DFT results

r2SCAN+rVV10 with PBEsol's Born charges and ε∞ gives anatase TiO2:In (2 In replacing Ti, 1 O vacancy, 24-formula-unit cell) (lowest arrangement found, stress-free, space group Pmm2, the ideal anatase cell's axes a ≤ b, single domain at 0 K and fixed strain) (remark: this method missed its lab check) a mean static permittivity of 49.8, a static permittivity along a of 75.4, a static permittivity along b of 49.7 and a static permittivity along c of 24.2.
r²SCAN predicts that m-HfO2 (P21/c) (coherent with the (011) plane of the polar phase at +3% biaxial strain, in its own most stable orientation) (remark: not checked against measurements) has a mean static permittivity (at fixed strain) of 19.5, a static permittivity normal to the film (at fixed strain, with its long axis at about 45° to the film's normal, its twofold axis in the film's plane and the normal within its obtuse angle) of 20.1, a mean optical permittivity of 4.74, a lowest principal static permittivity (at fixed strain) of 16.2, a middle principal static permittivity (at fixed strain) of 20.7 and a highest principal static permittivity (at fixed strain) of 21.6.
GGA-PBEsol predicts that Hf0.5Zr0.5O2:Ca (3.12 cat%) in the monoclinic P21/c phase with compensating V_O on 1.56% of sites (Zr16Hf15CaO63 SQS supercell, one configuration, matched to the polar phase's (001) plane at -1% biaxial strain, own lowest-energy orientation) (remark: not checked against measurements) has a mean static permittivity (at fixed strain) of 18.7, a static permittivity normal to the film (at fixed strain, with its long axis along the film's normal and its twofold axis in the film's plane) of 15.9, a mean optical permittivity of 5.09, a lowest principal static permittivity (at fixed strain) of 15.6, a middle principal static permittivity (at fixed strain) of 19.9 and a highest principal static permittivity (at fixed strain) of 20.6.
HSE predicts that La–Ge co-doped polar o-phase ZrO2 (Pca2_1) with La on 12.5% and Ge on 6.25% of cation sites, compensated by vacancies on 3.12% of O sites (fully relaxed Zr26La4Ge2O62 supercell, one special quasi-random structure) (remark: the polar phase is strongly distorted; a more distorted form of the stress-free polar phase is lower) has a mean static permittivity (at fixed strain) of 26.4, a static permittivity along the long axis a (at fixed strain) of 22.1, a static permittivity along b (at fixed strain) of 27.6 and a static permittivity along the polar axis c (at fixed strain) of 29.3.
r²SCAN predicts that W-doped monoclinic Hf0.5Zr0.5O2 (P21/c) with 6.25% of cation sites doped and charge-compensating cation vacancies on 3.12% of cation sites (fully relaxed Zr15Hf14W2O64 supercell, one special quasi-random structure) has a mean static permittivity (at fixed strain) of 20.1, a lowest principal static permittivity (at fixed strain) of 16.3, a middle principal static permittivity (at fixed strain) of 21.3 and a highest principal static permittivity (at fixed strain) of 22.6.
GGA-PBEsol predicts that monoclinic (P21/c) HfO2 with Si on 6.25% of the cation sites (clamped to the polar phase's (001) plane at +2% biaxial strain, in its own lowest orientation, one quasi-random Hf30Si2O64 cell) (remark: not checked against measurements) has a mean static permittivity (at fixed strain) of 18.0, a static permittivity normal to the film (at fixed strain, with its long axis in the film's plane and its twofold axis in the film's plane) of 20.1, a mean optical permittivity of 4.85, a lowest principal static permittivity (at fixed strain) of 15.6, a middle principal static permittivity (at fixed strain) of 18.0 and a highest principal static permittivity (at fixed strain) of 20.3.
LDA predicts that the tetragonal polymorph of Hf0.5Zr0.5O2 (P42/nmc) with germanium replacing 6.25% of the host cations (Hf15Zr15Ge2O64 SQS supercell, one configuration, matched to the polar phase's (111) plane at -3% biaxial strain, own lowest-energy orientation) (remark: the same calculation in r2SCAN+rVV10 missed its lab check; the tetragonal cell is distorted, and is tetragonal only on average) has a mean static permittivity (at fixed strain) of 31.9, a static permittivity normal to the film (at fixed strain, with its fourfold axis at about 55° to the film's normal) of 37.3, a lowest principal static permittivity (at fixed strain) of 18.5, a middle principal static permittivity (at fixed strain) of 32.3 and a highest principal static permittivity (at fixed strain) of 44.8.
LDA predicts that the tetragonal polymorph of Hf0.5Zr0.5O2 (P42/nmc) with titanium replacing 6.25% of the host cations (Hf15Zr15Ti2O64 SQS supercell, one configuration, matched to the polar phase's (001) plane at -1% biaxial strain, own lowest-energy orientation) (remark: the same calculation in r2SCAN+rVV10 missed its lab check; functionals disagree widely) has a mean static permittivity (at fixed strain) of 49.5, a static permittivity normal to the film (at fixed strain, with its fourfold axis in the film's plane) of 68.4, a lowest principal static permittivity (at fixed strain) of 19.7, a middle principal static permittivity (at fixed strain) of 50.9 and a highest principal static permittivity (at fixed strain) of 77.8.
r2SCAN+rVV10 with PBEsol's Born charges and ε∞ predicts that Hf-alloyed CaTiO3 perovskite with 7 Hf on the Ti sublattice per 8 formula units (one SQS supercell relaxed to zero stress, P-1 symmetry, apc ≤ bpc ≤ cpc, monodomain, fixed-strain response at T = 0 K) (remark: this method missed its lab check; r2SCAN+rVV10 overestimates undoped CaTiO3's permittivity) has a mean static permittivity of 38.3, a static permittivity along a of 47.2, a static permittivity along b of 34.1 and a static permittivity along c of 33.6.
r2SCAN+rVV10 predicts that barium-doped tetragonal Hf0.5Zr0.5O2 (space group P42/nmc) with Ba on 6.25% of its cation sites and compensating vacancies on 3.12% of its O sites (Hf15Zr15Ba2O62 SQS supercell, one configuration, matched to the polar phase's (001) plane at +2% biaxial strain, own lowest-energy orientation) (remark: this method missed its lab check; the tetragonal cell is distorted, and is tetragonal only on average) has a mean static permittivity (at fixed strain) of 29.9, a static permittivity normal to the film (at fixed strain, with its fourfold axis in the film's plane) of 34.2, a lowest principal static permittivity (at fixed strain) of 23.2, a middle principal static permittivity (at fixed strain) of 31.1 and a highest principal static permittivity (at fixed strain) of 35.4.
GGA-PBEsol predicts that silicon-substituted P21/c ZrO2 (6.25% of cation sites) with the dopants filling adjacent cation planes in turn, the planes stacked along the polar phase's b axis (Zr30Si2O64 cell at its equilibrium lattice parameters) has a mean static permittivity (at fixed strain) of 19.6, a lowest principal static permittivity (at fixed strain) of 16.6, a middle principal static permittivity (at fixed strain) of 20.0 and a highest principal static permittivity (at fixed strain) of 22.3.
LDA predicts that beryllium-doped tetragonal HfO2 (space group P42/nmc) with Be on 3.12% of its cation sites and compensating vacancies on 1.56% of its O sites (fully relaxed Hf31BeO63 supercell, one special quasi-random structure) (remark: the same calculation in r2SCAN+rVV10 missed its lab check; the tetragonal cell is distorted, and is tetragonal only on average; the cell is held, and may deform if free) has a mean static permittivity (at fixed strain) of 33.2, a lowest principal static permittivity (at fixed strain) of 20.5, a middle principal static permittivity (at fixed strain) of 34.7 and a highest principal static permittivity (at fixed strain) of 44.3.
GGA-PBEsol gives the perovskite polymorph of SrTiO3 ((110) film, 0% epitaxial strain, R3c phase, pseudocubic a ≤ b, monodomain, at constant strain and T = 0 K) (remark: the same calculation in r2SCAN+rVV10 missed its lab check; a very soft mode makes the permittivity uncertain normal to the film; functionals disagree over twofold along one direction; functionals disagree on how polar it is; the cell is polar, so this may be a frozen ferroelectric's response; its symmetry isn't settled; omits the quantum motion that keeps real SrTiO3 non-polar) a mean static permittivity of 300, a static permittivity normal to the film of 227, a static permittivity along a of 266, a static permittivity along b of 274 and a static permittivity along c of 360.
r2SCAN+rVV10 with PBEsol's Born charges and ε∞ gives Sn-alloyed CaTiO3 perovskite with 4 Sn on the Ti sublattice per 8 formula units (constant-strain, single-domain values at 0 K for one stress-free quasirandom P1 structure, pseudocubic axes ordered a ≤ b ≤ c) (remark: this method missed its lab check; the cell is polar, so this may be a frozen ferroelectric's response; r2SCAN+rVV10 overestimates undoped CaTiO3's permittivity) a mean static permittivity of 37.2, a static permittivity along a of 55.6, a static permittivity along b of 27.3 and a static permittivity along c of 28.8.
r2SCAN+rVV10 gives polar orthorhombic ZrO2 (space group 29) with a cation-site Ti fraction of 18.8% (fully relaxed Zr26Ti6O64 supercell, one special quasi-random structure) a mean static permittivity (at fixed strain) of 34.8, a static permittivity along the long axis a (at fixed strain) of 25.0, a static permittivity along b (at fixed strain) of 38.9 and a static permittivity along the polar axis c (at fixed strain) of 40.5.
r2SCAN+rVV10 predicts that monoclinic Hf0.5Zr0.5O2, space group P21/c, with Lu on 6.25% and Ta on 6.25% of cation sites (fully relaxed Hf14Zr14Lu2Ta2O64 supercell, one special quasi-random structure) has a mean static permittivity (at fixed strain) of 18.8, a lowest principal static permittivity (at fixed strain) of 15.3, a middle principal static permittivity (at fixed strain) of 19.8 and a highest principal static permittivity (at fixed strain) of 21.4.
GGA-PBEsol predicts that ZrO2:Li (6.25 cat%) in the monoclinic P21/c phase with compensating V_O on 4.69% of sites (fully relaxed Zr30Li2O61 supercell, one special quasi-random structure) has a mean static permittivity (at fixed strain) of 19.5, a lowest principal static permittivity (at fixed strain) of 16.9, a middle principal static permittivity (at fixed strain) of 20.4 and a highest principal static permittivity (at fixed strain) of 21.3.
r²SCAN predicts that monoclinic (P21/c) HfO2 with Ca on 3.12% of the cation sites and compensating vacancies on 1.56% of the O sites (clamped to the polar phase's (111) plane at +1% biaxial strain, in its own lowest orientation, one quasi-random Hf31CaO63 cell) (remark: not checked against measurements) has a mean static permittivity (at fixed strain) of 18.4, a static permittivity normal to the film (at fixed strain, with its long axis at about 55° to the film's normal, its twofold axis at about 55° to the film's normal and the normal within its obtuse angle) of 20.1, a mean optical permittivity of 4.65, a lowest principal static permittivity (at fixed strain) of 15.8, a middle principal static permittivity (at fixed strain) of 19.2 and a highest principal static permittivity (at fixed strain) of 20.3.
GGA-PBEsol predicts that tetragonal (P42/nmc) HfO2 with Sc on 12.5% of the cation sites and compensating vacancies on 3.12% of the O sites (clamped to the polar phase's (111) plane at -2% biaxial strain, in its own lowest orientation, one quasi-random Hf28Sc4O62 cell) (remark: the same calculation in r2SCAN+rVV10 missed its lab check; the tetragonal cell is distorted, and is tetragonal only on average) has a mean static permittivity (at fixed strain) of 30.7, a static permittivity normal to the film (at fixed strain, with its fourfold axis at about 55° to the film's normal) of 35.8, a lowest principal static permittivity (at fixed strain) of 22.0, a middle principal static permittivity (at fixed strain) of 29.6 and a highest principal static permittivity (at fixed strain) of 40.6.
r²SCAN predicts that bismuth-doped tetragonal Hf0.5Zr0.5O2 (space group P42/nmc) with Bi on 12.5% of its cation sites and compensating vacancies on 3.12% of its O sites (fully relaxed Hf14Zr14Bi4O62 supercell, one special quasi-random structure) (remark: the same calculation in r2SCAN+rVV10 missed its lab check; the tetragonal cell is distorted, and is tetragonal only on average) has a mean static permittivity (at fixed strain) of 37.0, a lowest principal static permittivity (at fixed strain) of 23.4, a middle principal static permittivity (at fixed strain) of 38.8 and a highest principal static permittivity (at fixed strain) of 48.8.
r²SCAN gives the tetragonal polymorph of ZrO2 (P42/nmc) with titanium replacing 12.5% of the host cations (Zr28Ti4O64 SQS supercell, one configuration, matched to the polar phase's (111) plane at 0% biaxial strain, own lowest-energy orientation) (remark: the same calculation in r2SCAN+rVV10 missed its lab check; the tetragonal cell is distorted, and is tetragonal only on average) a mean static permittivity (at fixed strain) of 54.8, a static permittivity normal to the film (at fixed strain, with its fourfold axis at about 55° to the film's normal) of 57.8, a lowest principal static permittivity (at fixed strain) of 19.1, a middle principal static permittivity (at fixed strain) of 66.3 and a highest principal static permittivity (at fixed strain) of 79.0.
r²SCAN predicts that ZrO2:Bi (12.5 cat%) in the monoclinic P21/c phase with compensating V_O on 3.12% of sites (fully relaxed Zr28Bi4O62 supercell, one special quasi-random structure) has a mean static permittivity (at fixed strain) of 22.5, a lowest principal static permittivity (at fixed strain) of 18.7, a middle principal static permittivity (at fixed strain) of 22.9 and a highest principal static permittivity (at fixed strain) of 25.8.
GGA-PBEsol gives TiO2 in the rutile structure with La on 2 of the Ti sites and 1 O site left vacant in 16 formula units (most stable configuration found, fully relaxed cell, P1 symmetry, parent rutile axes a ≤ b, monodomain response at 0 K and fixed strain) (remark: the same calculation in r2SCAN+rVV10 missed its lab check; the rutile cell is partly reconstructed; the rutile cell can't hold a distortion that may lower it; undoped rutile TiO2 comes out much too soft) a mean static permittivity of 70.9, a static permittivity along a of 56.2, a static permittivity along b of 73.4 and a static permittivity along c of 83.2.
r²SCAN gives t-phase Hf0.5Zr0.5O2 (space group P42/nmc) with 6.25 cation% La and 6.25 cation% Ta (Hf14Zr14La2Ta2O64 SQS supercell, one configuration, matched to the polar phase's (001) plane at 0% biaxial strain, own lowest-energy orientation) (remark: the same calculation in r2SCAN+rVV10 missed its lab check; the tetragonal cell is distorted, and is tetragonal only on average; the atoms moved further after the cell was relaxed, which leaves some stress) a mean static permittivity (at fixed strain) of 49.2, a static permittivity normal to the film (at fixed strain, with its fourfold axis in the film's plane) of 64.4, a lowest principal static permittivity (at fixed strain) of 20.5, a middle principal static permittivity (at fixed strain) of 58.8 and a highest principal static permittivity (at fixed strain) of 68.2.
GGA-PBEsol predicts that t-phase Hf0.5Zr0.5O2 (space group P42/nmc) with 6.25 cation% Sc and 6.25 cation% Ta (fully relaxed Hf14Zr14Sc2Ta2O64 supercell, one special quasi-random structure) (remark: the same calculation in r2SCAN+rVV10 missed its lab check) has a mean static permittivity (at fixed strain) of 64.2, a lowest principal static permittivity (at fixed strain) of 19.6, a middle principal static permittivity (at fixed strain) of 82.4 and a highest principal static permittivity (at fixed strain) of 90.5.
LDA gives polar orthorhombic (Pca21) Hf0.5Zr0.5O2 with Ce on 12.5% of the cation sites ((001) film at 0% biaxial strain, one quasi-random Hf14Zr14Ce4O64 cell) (remark: not checked against measurements) a mean static permittivity (at fixed strain) of 25.6, a static permittivity normal to the film (at fixed strain) of 27.5, a mean optical permittivity of 5.66, a static permittivity along the long axis a (at fixed strain) of 22.2, a static permittivity along b (at fixed strain) of 27.1 and a static permittivity along the polar axis c (at fixed strain) of 27.5.
LDA gives polar orthorhombic (Pca21) Hf0.5Zr0.5O2 with Al on 3.12% of the cation sites and F on 1.56% of the anion sites (stress-free, one quasi-random Zr16Hf15AlO63F cell) a mean static permittivity (at fixed strain) of 22.6, a static permittivity along the long axis a (at fixed strain) of 19.6, a static permittivity along b (at fixed strain) of 24.7 and a static permittivity along the polar axis c (at fixed strain) of 23.5.
LDA gives polar orthorhombic HfO2 (space group 29) with cation-site Y at 6.25% and compensating O vacancies on 1.56% of the O sublattice ((111) epitaxial film, -2% biaxial strain, alloy modeled by one Hf30Y2O63 SQS) (remark: not checked against measurements) a mean static permittivity (at fixed strain) of 20.4, a static permittivity normal to the film (at fixed strain) of 21.2, a mean optical permittivity of 5.10, a static permittivity along the long axis a (at fixed strain) of 18.1, a static permittivity along b (at fixed strain) of 21.8 and a static permittivity along the polar axis c (at fixed strain) of 21.4.
r²SCAN predicts that Pca2₁ ZrO2 with Al on 12.5% and Nb on 12.5% of the cation sites (fully relaxed Zr24Al4Nb4O64 supercell, one special quasi-random structure) has a mean static permittivity (at fixed strain) of 30.9, a static permittivity along the long axis a (at fixed strain) of 20.5, a static permittivity along b (at fixed strain) of 34.6 and a static permittivity along the polar axis c (at fixed strain) of 37.5.
GGA-PBEsol predicts that tetragonal (P42/nmc) Hf0.5Zr0.5O2 co-doped with Al on 6.25% and Gd on 6.25% of the cation sites, with compensating vacancies on 3.12% of the O sites (fully relaxed Hf14Zr14Al2Gd2O62 supercell, one special quasi-random structure) (remark: the same calculation in r2SCAN+rVV10 missed its lab check; the tetragonal cell is distorted, and is tetragonal only on average) has a mean static permittivity (at fixed strain) of 28.7, a lowest principal static permittivity (at fixed strain) of 25.4, a middle principal static permittivity (at fixed strain) of 28.2 and a highest principal static permittivity (at fixed strain) of 32.5.
r2SCAN+rVV10 predicts that P21/c ZrO2 co-doped with 12.5% Gd and 6.25% Si on the cation sublattice, charge-compensated by vacancies on 3.12% of O sites (fully relaxed Zr26Gd4Si2O62 supercell, one special quasi-random structure) has a mean static permittivity (at fixed strain) of 19.5, a lowest principal static permittivity (at fixed strain) of 17.2, a middle principal static permittivity (at fixed strain) of 19.4 and a highest principal static permittivity (at fixed strain) of 21.9.
r2SCAN+rVV10 predicts that ZrO2:Sb (12.5 cat%) in the monoclinic P21/c phase with compensating V_O on 3.12% of sites (fully relaxed Zr28Sb4O62 supercell, one special quasi-random structure) has a mean static permittivity (at fixed strain) of 22.6, a lowest principal static permittivity (at fixed strain) of 18.5, a middle principal static permittivity (at fixed strain) of 23.0 and a highest principal static permittivity (at fixed strain) of 26.3.